Simulation summary

* CaTi₂Ir₂ (I4/mmm, No. 139): optB88-vdW mean density of states in a window of roughly ±0.2 eV centred on E_F 0.833 states/eV per atom
* Ir₂PdLi₃ (Cmmm, No. 65), keeping the Ir₂PdZn₃ lattice: LDA mean density of states in a window of roughly ±0.2 eV centred on E_F 0.903 states/eV per atom
* SrAlSn₃ (I4mm, No. 107): rVV10 (remark: doubtful: it includes the strain energy of another functional's geometry) heat of formation -0.22 eV/atom
* Ga2AlInN2As2 (Pm): LAK (remark: doubtful: it includes the strain energy of another functional's geometry) heat of formation -0.43 eV/atom
* Zn₂PtO₄ (Cmmm, No. 65): r²SCAN+D3(BJ) heat of formation -1.15 eV/atom
* MnNi3Ga2 (P-3m1), +1.5% biaxial strain in the (0001) plane: PBEsol calculated energy band gap 0.00 eV
* Mg₂ScNbO₆ (Fm3̄m, No. 225): HSE06 calculated energy band gap 2.45 eV
* FrScTe2 (P63/mmc): SG4 bulk modulus K 32 GPa